Relaxed structures from a DFT study of a Ga vacancy near the interface of Al2SiO5 on GaN(0001)

They can include metastable forms and reference structures, such as a clean host or a free molecule. Learned potentials proposed many of the starting structures, and made any amorphous part.

A periodic cell (Al30Ga74H4N75O76Si15, charge +1, net moment 2 μB), relaxed in HSE06:
274
Lattice="11.4785 0 0 -0.4415 11.47 0 0.5053 -0.5656 23.5528" pbc="T T T"
N 7.259 8.577 0.016
N 1.033 10.134 0.045
N 3.61 0.931 0.06
N 0.489 1.665 0.065
N 2.708 3.963 0.093
N 8.08 5.539 0.058
N 10.31 7.836 0.063
N 9.412 10.863 0.076
Ga 8.499 0.724 0.495
Ga 5.417 1.467 0.51
Ga 7.585 3.72 0.537
N 4.96 6.29 0.454
Ga 3.587 7.604 0.519
Ga 4.498 4.447 0.636
Ga 1.443 5.3 0.648
Ga 9.882 5.997 0.632
Ga 5.911 9.833 0.575
Ga 2.837 10.584 0.627
Ga 2.257 2.191 0.709
Ga 10.704 3 0.651
Ga 6.786 6.837 0.744
Ga 0.597 8.337 0.674
Ga 8.952 9.076 0.722
Ga -0.307 11.378 0.719
N 8.503 0.688 2.478
N 5.433 1.419 2.493
N 7.633 3.73 2.512
N 4.459 4.205 2.544
N 3.4 7.785 2.459
N 5.884 9.875 2.533
N 2.298 2.183 2.631
N 10.714 2.974 2.595
N 1.444 5.29 2.597
N 9.857 6.025 2.578
N 6.842 6.828 2.619
N 0.559 8.338 2.602
N 8.968 9.113 2.634
N 2.777 10.633 2.576
N -0.32 11.373 2.635
Ga 6.76 0.172 3.181
Ga 3.67 0.939 3.216
Ga 8.94 2.463 3.18
Ga 5.923 3.182 3.208
Ga 11.149 4.758 3.227
Ga 8.045 5.525 3.201
Ga 10.262 7.812 3.236
Ga 7.173 8.563 3.228
Ga 4.137 9.396 3.218
Ga 9.376 10.893 3.228
Ga 0.536 1.687 3.261
Ga 2.701 3.98 3.26
Ga 1.836 7.042 3.28
Ga 1.021 10.115 3.252
N 6.743 0.173 5.14
N 8.943 2.458 5.136
N 5.867 3.212 5.146
N 3.65 0.934 5.17
N 0.551 1.689 5.203
N 2.744 3.982 5.189
N 11.165 4.754 5.17
N 8.08 5.509 5.16
N 1.873 7.059 5.201
N 10.279 7.826 5.183
N 7.182 8.604 5.178
N 4.095 9.362 5.159
N 1.006 10.12 5.195
N 9.385 10.89 5.174
N 4.965 6.285 5.384
Ga 11.587 -0.093 5.84
Ga 8.503 0.686 5.803
Ga 5.417 1.436 5.796
Ga 2.317 2.194 5.832
Ga 10.702 2.972 5.798
Ga 7.628 3.732 5.79
Ga 4.521 4.452 5.782
Ga 1.439 5.269 5.828
Ga 9.84 6.032 5.789
Ga 6.778 6.809 5.764
Ga 3.624 7.605 5.814
Ga 0.555 8.348 5.841
Ga 8.945 9.104 5.808
Ga 5.857 9.863 5.816
Ga 2.767 10.626 5.836
N 8.504 0.685 7.75
N 5.394 1.454 7.737
N 10.705 2.973 7.744
N 7.613 3.729 7.734
N 4.511 4.5 7.734
N 9.842 6.038 7.729
N 6.721 6.8 7.727
N 11.575 -0.098 7.8
N 2.311 2.199 7.79
N 1.442 5.277 7.761
N 3.645 7.572 7.756
N 0.571 8.359 7.788
N 8.94 9.094 7.759
N 5.835 9.868 7.762
N 2.755 10.615 7.795
Ga 8.061 5.531 8.315
Ga 6.728 0.192 8.364
Ga 3.65 0.923 8.418
Ga 0.528 1.692 8.401
Ga 8.945 2.469 8.383
Ga 5.835 3.24 8.369
Ga 2.756 4 8.398
Ga 11.155 4.756 8.365
Ga 4.954 6.282 8.391
Ga 1.889 7.063 8.402
Ga 10.279 7.823 8.375
Ga 7.165 8.582 8.378
Ga 4.079 9.334 8.446
Ga 9.356 10.867 8.43
Ga 0.995 10.136 8.481
N 8.072 5.545 10.238
N 6.714 0.224 10.286
N 8.95 2.489 10.34
N 5.816 3.261 10.309
N 11.164 4.752 10.309
N 4.936 6.262 10.349
N 1.89 7.06 10.33
N 10.307 7.81 10.31
N 7.144 8.571 10.319
N 3.641 0.921 10.38
N 0.504 1.689 10.361
N 2.736 4.003 10.357
N 4.07 9.305 10.396
N 9.308 10.86 10.4
N 0.976 10.169 10.493
Ga 5.405 1.466 10.943
Ga 2.286 2.204 10.884
Ga 7.598 3.79 10.853
Ga 1.429 5.301 10.948
Ga 9.828 6.036 10.851
Ga 6.715 6.776 10.884
Ga 5.846 9.886 10.923
Ga 11.48 -0.066 11.047
Ga 8.444 0.715 10.969
Ga 10.7 3.003 10.973
Ga 4.499 4.507 11.021
Ga 0.577 8.324 10.959
Ga 8.915 9.023 11.008
Ga 3.637 7.522 11.107
Ga 2.809 10.603 11.108
H 9.06 8.707 12.5
O 5.965 10.34 12.642
O 2.226 2.078 12.746
O 7.558 3.823 12.7
O 9.777 5.661 12.692
O 6.824 6.398 12.67
O 8.338 1.079 12.838
O 5.448 1.821 12.803
O 1.157 5.474 12.836
O 0.929 8.192 12.785
O 11.061 0.369 12.894
O 11.102 3.154 12.876
O 4.148 4.165 12.879
O 3.535 7.088 12.883
O 3.259 10.535 12.886
Al 7.107 2.26 13.416
Al 0.598 1.765 13.498
Al 11.131 4.829 13.465
Al 8.177 5.432 13.488
Al 3.858 2.256 13.583
Al 2.101 6.692 13.76
Al 9.486 0.175 13.896
O 8.108 10.088 14.028
Si 6.426 10.065 14.121
Si 0.517 8.84 14.212
Al 6.344 7.04 14.271
Si 4.238 4.788 14.398
O 1.301 10.231 14.446
Si 2.825 10.848 14.38
O 10.465 8.918 14.529
O 8.119 7.042 14.593
O 5.92 8.634 14.639
O 3.443 0.947 14.694
O 5.507 5.623 14.827
O 8.692 4.486 14.874
Al 8.802 8.639 14.872
O 2.886 5.501 15.03
O 7.123 2.334 15.095
O 4.073 3.279 15.099
O 1.115 7.551 15.097
O 6.462 -0.319 15.214
O 0.74 1.653 15.166
O 11.165 5.229 15.238
O 9.691 0.71 15.491
O 3.504 10.296 15.823
Si 9.737 4.735 15.993
Al 11.54 6.739 16.437
O 8.52 9.186 16.456
Al 5.519 -0.333 16.639
Al 0.982 0.763 16.557
Al 3.525 2.352 16.637
Si 6.645 2.406 16.573
O 5.257 1.514 16.832
O 10.063 3.34 16.798
O 1.715 3.468 16.829
Al 2.703 4.997 16.854
O 9.69 6.091 16.927
O 0.7 10.522 16.883
Al 9.438 1.331 17.029
O 6.524 3.87 17.177
O 2.617 0.938 17.277
O 1.439 6.149 17.397
Al 2.577 10.608 17.362
O 3.862 6.568 17.469
O 11.113 8.104 17.456
O 7.739 1.646 17.593
Al 11.676 3.215 17.607
O 6.744 6.799 17.555
O 3.89 3.829 17.697
O 11.271 1.377 17.866
Si 8.124 9.693 17.882
O 6.53 10.184 17.903
Si 0.351 9.385 18.003
O 9.371 -0.304 18.222
Al 8.445 6.743 18.163
Si 5.303 6.87 18.215
O 1.992 9.014 18.175
O 4.143 10.761 18.184
Al 2.437 7.286 18.379
Al 5.433 3.994 18.496
O 8.415 8.412 18.851
O 11.331 4.168 19.014
O 4.883 8.174 19.082
Al 5.297 9.866 19.116
O 11.229 10.192 19.231
Al 10.73 0.153 19.263
O 8.819 5.335 19.263
O 5.355 5.591 19.302
O 9.231 2.6 19.419
Al 7.566 1.935 19.465
Si 9.826 4.146 19.608
O 6.122 2.916 19.681
O 2.228 6.928 20.01
O 7.462 0.382 20.286
O 10.697 0.942 20.897
O 5.481 10.018 20.912
Al 5.575 6.021 20.999
O 10.24 3.877 21.231
O 1.741 -0.365 21.314
O 1.438 2.579 21.328
O 2.419 4.708 21.32
O 9.467 7.241 21.301
O 6.378 7.524 21.259
O 2.993 9.123 21.341
O 7.728 2.547 21.36
O 8.118 9.783 21.365
Al 9.466 2.23 21.516
O 4.583 2.388 21.461
O 0.449 6.056 21.483
Si 2.406 6.34 21.494
O 0.314 8.625 21.45
Si 6.879 10.782 21.47
Si 6.129 2.994 21.585
Al 0.535 4.229 21.62
O 4.086 6.725 21.602
Al 4.636 8.518 21.619
O 6.077 4.604 21.739
Al 7.99 8.079 21.673
Al 0.832 1.002 21.76
Al 3.089 3.161 21.804
Si 1.564 9.613 21.824
Si 10.945 7.309 21.871
H 4.072 0.4 22.594
H 8.577 5.021 22.594
H 9.909 10.221 22.612
N 7.219 -0.366 23.246
N 9.488 1.934 23.412
N 2.326 6.529 23.374
N 6.309 2.674 23.452
N 11.716 4.177 23.531
N 4.674 8.787 23.503

A periodic cell (Al30Ga74H4N75O76Si15, net moment 3 μB), relaxed in HSE06:
274
Lattice="11.4785 0 0 -0.4415 11.47 0 0.5053 -0.5656 23.5528" pbc="T T T"
N 3.584 0.93 0.042
N 7.231 8.605 0.043
N 0.465 1.664 0.068
N 2.685 3.966 0.081
N 8.069 5.546 0.071
N 10.275 7.843 0.075
N 0.995 10.134 0.052
N 9.379 10.869 0.084
Ga 8.458 0.724 0.498
Ga 5.383 1.496 0.501
Ga 7.569 3.729 0.546
Ga 4.503 4.519 0.547
Ga 3.622 7.543 0.487
Ga 1.413 5.299 0.631
Ga 9.865 6.003 0.623
Ga 6.68 6.82 0.599
Ga 5.844 9.833 0.558
Ga 2.817 10.559 0.6
Ga 2.239 2.198 0.698
Ga 10.682 3.002 0.651
Ga 0.579 8.33 0.667
Ga 8.927 9.08 0.73
Ga -0.334 11.379 0.724
N 3.426 7.738 2.436
N 8.474 0.685 2.482
N 5.403 1.435 2.482
N 7.607 3.73 2.517
N 4.454 4.261 2.475
N 6.949 6.872 2.516
N 5.848 9.885 2.527
N 2.282 2.19 2.621
N 10.691 2.975 2.597
N 1.422 5.292 2.584
N 9.833 6.032 2.578
N 0.546 8.333 2.598
N 8.947 9.108 2.644
N 2.756 10.629 2.562
N -0.344 11.376 2.64
Ga 6.722 0.187 3.179
Ga 3.644 0.935 3.206
Ga 8.918 2.457 3.183
Ga 5.875 3.204 3.199
Ga 2.71 3.997 3.234
Ga 11.141 4.758 3.226
Ga 8.069 5.483 3.22
Ga 10.261 7.815 3.243
Ga 7.154 8.635 3.244
Ga 4.099 9.375 3.21
Ga 1.005 10.113 3.244
Ga 9.356 10.901 3.234
Ga 0.525 1.694 3.26
Ga 1.847 7.042 3.267
N 6.722 0.18 5.137
N 8.927 2.46 5.137
N 5.843 3.222 5.134
N 3.633 0.931 5.161
N 0.54 1.693 5.202
N 2.739 3.986 5.167
N 11.147 4.757 5.168
N 8.057 5.516 5.155
N 4.952 6.289 5.181
N 1.864 7.06 5.19
N 10.268 7.828 5.186
N 7.16 8.6 5.172
N 4.074 9.357 5.151
N 0.99 10.12 5.189
N 9.367 10.89 5.177
Ga 4.523 4.543 5.744
Ga 6.679 6.788 5.743
Ga 11.576 -0.091 5.837
Ga 8.484 0.687 5.802
Ga 5.393 1.453 5.788
Ga 2.315 2.208 5.822
Ga 10.69 2.975 5.796
Ga 7.6 3.733 5.783
Ga 1.435 5.271 5.811
Ga 9.82 6.036 5.788
Ga 3.671 7.542 5.77
Ga 0.558 8.342 5.836
Ga 8.926 9.098 5.807
Ga 5.83 9.865 5.805
Ga 2.757 10.617 5.827
N 8.497 0.687 7.749
N 5.383 1.458 7.732
N 10.697 2.976 7.743
N 7.603 3.73 7.73
N 4.502 4.501 7.724
N 9.835 6.037 7.727
N 6.716 6.8 7.72
N 3.64 7.57 7.741
N 11.567 -0.096 7.8
N 2.305 2.201 7.786
N 1.436 5.274 7.752
N 0.566 8.359 7.785
N 8.932 9.095 7.756
N 5.826 9.87 7.753
N 2.747 10.617 7.789
Ga 8.05 5.537 8.307
Ga 6.716 0.195 8.351
Ga 3.642 0.922 8.413
Ga 0.524 1.696 8.397
Ga 8.936 2.473 8.38
Ga 5.818 3.249 8.362
Ga 2.759 4.004 8.391
Ga 11.153 4.759 8.362
Ga 4.946 6.28 8.373
Ga 1.894 7.06 8.388
Ga 10.275 7.824 8.368
Ga 7.154 8.575 8.362
Ga 4.067 9.323 8.427
Ga 9.349 10.868 8.429
Ga 0.991 10.137 8.475
N 8.075 5.545 10.235
N 6.71 0.227 10.274
N 8.95 2.49 10.339
N 5.815 3.264 10.311
N 11.167 4.754 10.311
N 4.939 6.257 10.348
N 1.894 7.054 10.322
N 10.307 7.812 10.304
N 7.142 8.569 10.303
N 3.639 0.916 10.382
N 0.504 1.693 10.361
N 2.739 4.004 10.361
N 4.069 9.299 10.383
N 9.309 10.859 10.407
N 0.977 10.171 10.489
Ga 5.404 1.468 10.939
Ga 2.288 2.205 10.886
Ga 7.598 3.793 10.852
Ga 9.829 6.038 10.851
Ga 6.715 6.774 10.879
Ga 0.583 8.322 10.944
Ga 5.844 9.882 10.898
Ga 11.485 -0.062 11.047
Ga 8.438 0.716 10.962
Ga 10.7 3.006 10.978
Ga 4.499 4.508 11.034
Ga 1.432 5.3 10.955
Ga 8.908 9.018 11.001
Ga 3.64 7.517 11.101
Ga 2.815 10.593 11.111
H 9.026 8.66 12.487
O 6.005 10.339 12.611
O 2.233 2.091 12.749
O 7.573 3.83 12.701
O 9.792 5.672 12.696
O 6.847 6.408 12.669
O 8.343 1.089 12.831
O 5.454 1.823 12.8
O 0.961 8.187 12.756
O 11.084 0.382 12.901
O 11.106 3.162 12.884
O 4.157 4.163 12.911
O 1.18 5.459 12.857
O 3.562 7.073 12.882
O 3.291 10.468 12.883
Al 7.11 2.267 13.414
Al 0.615 1.781 13.514
Al 11.137 4.837 13.484
Al 8.193 5.432 13.498
Al 3.864 2.247 13.6
Al 2.149 6.659 13.78
Al 9.502 0.192 13.881
O 8.143 10.099 14.007
Si 6.457 10.078 14.094
Si 0.554 8.822 14.184
Al 6.359 7.045 14.268
Si 4.277 4.771 14.437
Si 2.866 10.811 14.379
O 10.498 8.884 14.477
O 1.337 10.203 14.451
O 8.131 7.039 14.606
O 5.955 8.649 14.623
O 3.454 0.909 14.656
O 5.557 5.608 14.831
Al 8.836 8.637 14.839
O 8.758 4.489 14.875
O 7.118 2.403 15.086
O 4.095 3.26 15.13
O 2.95 5.513 15.094
O 1.158 7.54 15.075
O 6.484 -0.287 15.162
O 0.78 1.72 15.186
O 11.193 5.255 15.261
O 9.72 0.759 15.46
O 3.557 10.292 15.836
Si 9.767 4.765 16.025
Al 0.104 6.761 16.427
O 8.618 9.231 16.413
Al 5.614 -0.372 16.642
Al 1.079 0.841 16.576
Si 6.681 2.439 16.579
Al 3.644 2.398 16.731
O 5.317 1.52 16.838
O 10.104 3.378 16.851
O 0.78 10.596 16.885
Al 9.495 1.36 17.006
O 1.763 3.515 16.958
Al 2.774 5.039 16.951
O 9.701 6.118 16.955
O 6.6 3.887 17.229
O 2.702 0.991 17.305
O 1.469 6.185 17.411
O 11.175 8.161 17.392
Al 2.663 10.646 17.385
O 7.784 1.617 17.535
Al 11.708 3.249 17.69
O 4.001 3.884 17.74
O 3.895 6.615 17.692
O 6.712 6.776 17.754
Si 8.152 9.7 17.826
O 6.542 10.133 17.767
O 11.307 1.396 17.875
Si 0.405 9.433 17.968
O 9.375 -0.282 18.225
Al 8.437 6.735 18.226
O 2.035 9.06 18.186
O 4.22 10.804 18.204
Al 2.414 7.326 18.44
Si 5.317 6.898 18.526
Al 5.548 4.078 18.593
O 8.453 8.443 18.814
Al 10.755 0.153 19.246
O 11.318 4.102 19.15
Al 5.446 10.06 19.211
O 11.254 10.203 19.204
O 8.837 5.312 19.271
O 4.966 8.303 19.282
Al 7.541 1.735 19.393
O 9.166 2.547 19.457
O 6.194 2.82 19.646
O 5.364 5.582 19.552
Si 9.769 4.09 19.655
O 7.101 0.086 19.977
O 2.068 6.961 20.044
O 10.684 0.902 20.899
O 5.349 10.024 21.07
O 1.737 -0.375 21.319
O 7.665 1.991 21.342
O 1.41 2.566 21.319
O 10.131 3.818 21.285
O 2.317 4.723 21.308
O 9.391 7.299 21.313
O 8.031 9.843 21.347
O 4.603 2.62 21.417
O 6.347 7.489 21.351
O 2.918 9.043 21.366
Al 9.438 2.147 21.529
Si 6.235 2.935 21.509
O 6.672 4.483 21.511
Al 5.649 5.875 21.485
O 0.302 6.034 21.484
Si 2.39 6.354 21.492
O 4.035 6.68 21.515
Al 4.599 8.441 21.517
O 0.229 8.647 21.47
Si 6.753 10.796 21.478
Al 0.461 4.231 21.589
Al 7.926 8.13 21.698
Al 0.825 0.99 21.765
Al 3.041 3.204 21.792
Si 1.516 9.591 21.831
Si 10.873 7.316 21.874
H 4.037 0.366 22.577
H 8.549 4.986 22.605
H 9.889 10.223 22.62
N 7.177 -0.342 23.252
N 9.465 1.931 23.429
N 6.314 2.688 23.411
N 2.298 6.522 23.364
N 11.685 4.171 23.525
N 5.461 5.72 23.545
N 4.629 8.752 23.481

A periodic cell (Al30Ga74H4N75O76Si15, net moment 1 μB), relaxed in HSE06:
274
Lattice="11.4785 0 0 -0.4415 11.47 0 0.5053 -0.5656 23.5528" pbc="T T T"
N 3.583 0.929 0.04
N 0.462 1.661 0.068
N 2.68 3.964 0.081
N 8.052 5.553 0.09
N 10.269 7.843 0.076
N 7.22 8.592 0.061
N 0.991 10.133 0.051
N 9.374 10.864 0.086
Ga 8.457 0.723 0.496
Ga 5.385 1.494 0.494
Ga 7.568 3.736 0.547
Ga 4.503 4.522 0.535
Ga 3.623 7.538 0.479
Ga 10.68 3.003 0.649
Ga 1.407 5.299 0.626
Ga 9.848 6.004 0.627
Ga 5.845 9.826 0.562
Ga 2.815 10.557 0.593
Ga 2.236 2.195 0.691
Ga 6.665 6.814 0.728
Ga 0.572 8.329 0.661
Ga 8.915 9.074 0.74
Ga -0.34 11.375 0.721
N 3.42 7.74 2.432
N 8.478 0.691 2.483
N 5.406 1.434 2.481
N 7.613 3.735 2.518
N 4.451 4.249 2.467
N 5.854 9.884 2.53
N 2.284 2.187 2.619
N 10.694 2.975 2.596
N 1.421 5.29 2.584
N 9.833 6.029 2.582
N 6.762 6.82 2.613
N 0.545 8.335 2.596
N 2.757 10.628 2.56
N -0.343 11.377 2.639
N 8.947 9.114 2.651
Ga 6.731 0.178 3.169
Ga 3.65 0.934 3.195
Ga 8.918 2.468 3.175
Ga 5.888 3.203 3.179
Ga 2.701 3.99 3.217
Ga 11.129 4.762 3.217
Ga 8.008 5.55 3.179
Ga 10.248 7.813 3.23
Ga 7.141 8.551 3.203
Ga 4.11 9.377 3.189
Ga 1.004 10.114 3.236
Ga 9.352 10.896 3.227
Ga 0.522 1.692 3.252
Ga 1.834 7.042 3.253
N 6.728 0.18 5.135
N 8.93 2.463 5.135
N 5.848 3.222 5.127
N 4.078 9.36 5.144
N 3.638 0.936 5.157
N 0.542 1.694 5.199
N 2.74 3.986 5.161
N 11.155 4.755 5.166
N 8.066 5.516 5.152
N 1.864 7.06 5.186
N 10.269 7.829 5.182
N 7.168 8.607 5.168
N 0.994 10.122 5.187
N 9.372 10.896 5.176
N 4.953 6.287 5.388
Ga 11.577 -0.09 5.832
Ga 8.489 0.691 5.796
Ga 5.402 1.444 5.781
Ga 2.309 2.2 5.816
Ga 10.691 2.976 5.79
Ga 7.612 3.74 5.774
Ga 4.507 4.455 5.778
Ga 1.433 5.269 5.809
Ga 9.828 6.034 5.777
Ga 6.768 6.815 5.753
Ga 3.611 7.608 5.804
Ga 0.547 8.348 5.828
Ga 8.932 9.107 5.794
Ga 5.842 9.866 5.795
Ga 2.756 10.627 5.819
N 8.5 0.689 7.746
N 5.386 1.461 7.728
N 10.701 2.977 7.74
N 7.605 3.731 7.726
N 4.505 4.502 7.731
N 1.44 5.275 7.75
N 9.839 6.038 7.722
N 6.716 6.8 7.721
N 3.641 7.571 7.749
N 5.828 9.871 7.747
N 11.571 -0.095 7.797
N 2.308 2.204 7.783
N 0.57 8.36 7.78
N 8.935 9.097 7.751
N 2.751 10.618 7.784
Ga 6.721 0.197 8.347
Ga 8.059 5.533 8.307
Ga 3.645 0.924 8.411
Ga 0.526 1.697 8.395
Ga 8.941 2.473 8.376
Ga 5.83 3.244 8.368
Ga 2.753 4.003 8.399
Ga 11.154 4.759 8.36
Ga 4.951 6.282 8.389
Ga 1.887 7.059 8.394
Ga 10.276 7.825 8.362
Ga 7.159 8.584 8.36
Ga 4.074 9.335 8.432
Ga 9.353 10.869 8.425
Ga 0.993 10.139 8.472
N 8.078 5.547 10.232
N 6.713 0.229 10.27
N 8.954 2.493 10.336
N 5.818 3.266 10.312
N 11.171 4.755 10.309
N 1.896 7.055 10.322
N 10.311 7.813 10.299
N 7.144 8.57 10.3
N 3.643 0.917 10.38
N 0.507 1.694 10.358
N 2.742 4.005 10.363
N 4.941 6.259 10.351
N 4.072 9.3 10.382
N 9.312 10.861 10.405
N 0.98 10.173 10.485
Ga 9.834 6.041 10.849
Ga 5.407 1.468 10.94
Ga 2.29 2.205 10.887
Ga 7.603 3.795 10.853
Ga 6.721 6.778 10.882
Ga 0.583 8.325 10.943
Ga 5.847 9.886 10.898
Ga 11.488 -0.06 11.046
Ga 8.441 0.718 10.961
Ga 10.704 3.007 10.977
Ga 4.502 4.508 11.042
Ga 1.433 5.301 10.96
Ga 8.912 9.019 10.997
Ga 3.64 7.521 11.106
Ga 2.816 10.594 11.113
H 9.021 8.648 12.48
O 6.006 10.35 12.607
O 2.236 2.094 12.747
O 7.575 3.833 12.7
O 9.795 5.674 12.693
O 6.849 6.407 12.668
O 8.346 1.093 12.829
O 5.457 1.826 12.798
O 0.962 8.188 12.75
O 11.086 0.385 12.898
O 11.109 3.163 12.881
O 4.16 4.164 12.913
O 1.182 5.458 12.858
O 3.562 7.072 12.881
O 3.294 10.457 12.881
Al 7.113 2.269 13.415
Al 0.618 1.783 13.514
Al 11.138 4.837 13.487
Al 8.197 5.434 13.498
Al 3.866 2.245 13.602
Al 2.154 6.654 13.785
Al 9.505 0.195 13.881
O 8.145 10.102 13.996
Si 6.46 10.083 14.09
Si 0.555 8.82 14.18
Al 6.362 7.046 14.27
Si 4.281 4.769 14.441
O 1.339 10.2 14.446
Si 2.869 10.805 14.377
O 10.497 8.886 14.464
O 3.456 0.903 14.646
O 8.134 7.042 14.604
O 5.956 8.651 14.61
O 5.561 5.607 14.83
Al 8.838 8.641 14.836
O 8.767 4.49 14.871
O 7.117 2.41 15.086
O 4.096 3.257 15.131
O 2.955 5.514 15.096
O 1.157 7.538 15.07
O 6.487 -0.285 15.16
O 0.786 1.723 15.186
O 11.198 5.255 15.261
O 9.721 0.768 15.457
O 3.56 10.29 15.833
Si 9.772 4.766 16.026
Al 0.105 6.763 16.429
O 8.618 9.25 16.4
Al 5.621 -0.371 16.644
Al 1.084 0.846 16.578
Si 6.683 2.442 16.581
Al 3.649 2.404 16.741
O 5.319 1.522 16.835
O 10.109 3.379 16.849
O 0.786 10.6 16.881
Al 9.497 1.359 17.009
O 1.768 3.518 16.963
Al 2.779 5.045 16.962
O 9.704 6.12 16.953
O 6.603 3.889 17.231
O 2.708 0.994 17.303
O 1.47 6.19 17.412
O 11.176 8.17 17.38
Al 2.668 10.648 17.383
O 7.784 1.614 17.533
Al 11.711 3.252 17.693
O 4.007 3.887 17.742
O 3.895 6.612 17.694
O 6.713 6.778 17.753
Si 8.155 9.704 17.82
O 6.544 10.135 17.764
O 11.312 1.398 17.875
Si 0.407 9.437 17.963
O 9.379 -0.278 18.22
Al 8.437 6.734 18.229
O 2.036 9.062 18.183
O 4.224 10.806 18.203
Al 2.418 7.33 18.443
Si 5.319 6.895 18.531
Al 5.555 4.081 18.6
O 8.463 8.446 18.799
Al 10.757 0.156 19.247
O 11.318 4.105 19.15
Al 5.45 10.06 19.211
O 11.256 10.206 19.198
O 8.838 5.309 19.267
O 4.964 8.304 19.276
Al 7.544 1.731 19.396
O 9.169 2.545 19.447
O 6.193 2.812 19.642
O 5.366 5.583 19.555
Si 9.768 4.088 19.655
O 7.112 0.078 19.977
O 2.063 6.962 20.043
O 10.682 0.902 20.899
O 5.344 10.027 21.068
O 1.733 -0.376 21.318
O 7.667 1.991 21.337
O 1.408 2.565 21.318
O 10.13 3.815 21.284
O 2.312 4.724 21.308
O 9.382 7.296 21.314
O 4.602 2.625 21.415
O 6.337 7.493 21.351
O 2.914 9.041 21.366
O 8.026 9.825 21.353
Al 9.437 2.147 21.535
Si 6.236 2.935 21.509
O 6.675 4.481 21.504
Al 5.653 5.877 21.519
O 0.295 6.035 21.483
Si 2.388 6.354 21.491
O 4.031 6.68 21.512
Al 4.598 8.44 21.518
O 0.222 8.646 21.47
Si 6.754 10.786 21.48
Al 0.456 4.234 21.591
Al 7.916 8.114 21.729
Al 0.823 0.989 21.766
Al 3.038 3.206 21.79
Si 1.511 9.588 21.829
Si 10.864 7.315 21.876
H 4.037 0.366 22.575
H 8.501 5.018 22.627
H 9.883 10.214 22.622
N 7.176 -0.344 23.25
N 9.464 1.93 23.431
N 6.313 2.686 23.407
N 2.294 6.522 23.363
N 11.678 4.173 23.525
N 5.462 5.718 23.54
N 4.626 8.751 23.481
